First-principles data

α-cristobalite SiO2(101) with 4.9 single silanols per nm², reaction O-Si(nPr)(OMe)2* + H2O → O-Si(OH)(OMe)2* + C3H8 (co-reactant's ligand exchange; following O-H* + Si(nPr)(OMe)3 → O-Si(nPr)(OMe)2* + MeOH; the grafted Si is bonded to one O of the surface), 1.63 nm² cell by rev-vdW-DF2//r2SCAN+rVV10 (remark: not checked against measurements) => adsorption energy before reaction (negative if bound) -0.57 eV, reaction energy (from the separated reactants to the separated products) -0.98 eV, reaction energy (from the separated reactants to the separated products, at the best site found) -1.04 eV, reaction energy (from the separated reactants to the adsorbed products, before desorption) -1.24 eV, desorption energy of the gaseous product 0.25 eV
Si(110) with a single hydrogen atom chemisorbed on each first-layer silicon atom, etch step H2O2(g) → H2O (near the surface, with no covalent bond to it) + O (on the site's own Si and its neighbour Si), with the surface's Si-Si (the named bond) parted (the first reaction of H2O2 near the Si-Si chain bond of (*Si)(*SiH)SiF2; once the site has reacted with 1 HF), supercell cross-section 1.25 nm² by r2SCAN+rVV10 (remark: not checked against measurements) => adsorption energy before reaction (negative if bound) -0.36 eV, reaction energy (from the separated reactants to the product) -5.62 eV
otherwise H-covered 4H-SiC(0001) with bilayer steps, reaction H(g) + CH3* → CH2* + H2(g) (abstraction by a radical) at a surface C atom at a step's edge, a neighbouring C bears H, 2.62 nm² cell by ωB97M-V//r2SCAN+rVV10 with a CCSD(T) cluster correction (remark: not checked against measurements) => adsorption energy before reaction (negative if bound) 0.04 eV, reaction energy (from the separated reactants to the separated products) -0.38 eV, reaction energy (from the separated reactants to the adsorbed products, before desorption) -0.41 eV, desorption energy of the gaseous product 0.04 eV
clean germanium-terminated silicon (001) surface, 2×1, reaction SiH2Cl2(g) → SiH2Cl* + Cl* (dissociative adsorption; the two halves go to facing atoms of two dimer rows) at whichever two nearby dimer atoms give the lowest path (bare Ge and bare Ge), periodic surface cell, 2.36 nm² by HSE06-D3(BJ)//r2SCAN+rVV10 (remark: not checked against measurements) => adsorption energy before reaction (negative if bound) -0.62 eV, reaction energy (from the separated reactants to the product) -1.30 eV, reaction energy (from the separated reactants to the product, at the best site found) -1.76 eV
bare β-Si3N4(0001), reaction Si2Cl6 → SiCl3* + SiCl3* (dissociative adsorption; SiCl3 = trichlorosilyl), slab area 1.50 nm² per cell by rev-vdW-DF2//r2SCAN+rVV10 (remark: not checked against measurements) => adsorption energy before reaction (negative if bound) -3.39 eV, reaction energy (from the separated reactants to the product, at the best site found) -3.35 eV
hydrogen-passivated germanium (110) surface outside the reaction site, reaction Sb(CH3)3(g) → Sb(CH3)2* + CH3* (dissociative adsorption) at two bonded surface atoms (bare Ge and bare Ge), periodic surface cell, 1.36 nm² by HSE06-D3(BJ)//r2SCAN+rVV10 with a ωB97M-V cluster correction (remark: not checked against measurements) => adsorption energy before reaction (negative if bound) -1.31 eV, reaction energy (from the separated reactants to the product) -2.37 eV
fluorinated monoclinic ZrO2(-111), with 18.0 F per nm², etch step *ZrF4 + HCl(g) → *ZrF4-Cl + H (on 1 O) (HCl splitting its H-Cl bond), at a site with one Zr that starts bonded to O at 1.97, O at 1.99, O at 2.24, F at 2.02, F at 2.07, F at 2.16 and F at 2.36 Å, 1.33 nm² cell by RPBE//r2SCAN+rVV10 (remark: not checked against measurements; the surface is metastable, as it has a lower form) => adsorption energy before reaction (negative if bound) 0.22 eV